Simulation summary

| formula | symmetry | case | method | average nearest-neighbor distance [Å] | slab thickness between the outermost nuclei [Å] | smallest interatomic separation [Å] |
|---|---|---|---|---|---|---|
| Mg2ZnO3 | Immm | (0 1 0) surface, 4.2 Å thick film | PBEsol | 2.103 | 2.292 | 2.095 |
| PdNiSi2 | P2_1 | (1 0 0) surface, 4.5 Å thick film | PBE | 2.404 | 2.636 | 2.351 |